{"compound": "wolframite indium tantalate", "method": "r²SCAN with the gap of HSE06, with independent particles", "highest principal refractive index at 633 nm": 2.12}